Calculated properties

Within RPBE//rev-vdW-DF2, the step in which adsorbed C2H4 and adsorbed O react to give adsorbed CH2CH and adsorbed OH on Mo(110) (remark: not checked against measurements) is found to have a reaction energy for separately adsorbed reactants and products of 0.69 eV.

The reaction SiH2(g) + H* → SiH3* (insertion in a surface bond) at a surface Si atom on H-covered Si(001)-2×1, with one C atom just under the site (2.36 nm² cell) was studied in rev-vdW-DF2//r²SCAN+rVV10 (remark: not checked against measurements; a structure isn't fully relaxed), where its ΔE_rxn from the separated reactants to the product equals -2.70 eV.

Within optB88-vdW//r²SCAN+rVV10, the reaction C4H7O* → C3H7* + CO* at a full inhibitor layer of butanoic acid (bound by nPrCOOH → C4H7O* + O* + ½ H2; 4.0 per nm²) on bare W(110) (1.48 nm² cell) (remark: r2SCAN+rVV10 missed its lab check on layers' densities and losses; the products may lie far above their lowest places) is found to have a ΔE_rxn (adsorbed products) of 1.65 eV.

*CH2C(O)CHO → *CH2C(O)CO + *H over Cu(111) was studied in rev-vdW-DF2 (remark: not checked against measurements), where its reaction energy for separately adsorbed reactants and products equals 0.52 eV.

Within RPBE//rev-vdW-DF2, the reaction Rh(hfac)(CO)2* + O* → Rh(CO)2* + CF3C(O)2CHC(CF3)O* on Rh(111) (hfac: hexafluoroacetylacetonate) (remark: this method puts whole depositions too far uphill) is found to have a reaction energy for separately adsorbed reactants and products of 0.76 eV.

the step in which adsorbed Ir(CH2CHCH2)3 and adsorbed O react to give adsorbed Ir(CH2CHCH2)2(CH2CHCH) and adsorbed OH on Ir(111) was studied in optB88-vdW//rev-vdW-DF2 (remark: this method puts whole depositions too far uphill), where its reaction energy for separately adsorbed reactants and products equals -2.32 eV.

*CH3C(C)CHC(C)CH3 → *CH3C(C)CHC(C)CH2 + *H over Ru(0001) was studied in r²SCAN+rVV10//rev-vdW-DF2 (remark: not checked against measurements), where its reaction energy for separately adsorbed reactants and products equals -0.01 eV.

Within HSE06-D3(BJ)//r²SCAN+rVV10, the reaction MoO2Cl2 → MoO2Cl* + Cl* at a full inhibitor layer of aniline (bound by aniline + OH* → C6H6N* + H2O; 4.3 per nm²) on amorphous InGaZnO4 with 6.9 OH per 100 Å² of surface (slab cell with a surface area of 1.16 nm²) (remark: not checked against measurements; one patch of a glass that a learned potential made; the slab has a lower form) is found to have a reaction energy to the adsorbed products, relative to the separated reactants of -0.78 eV.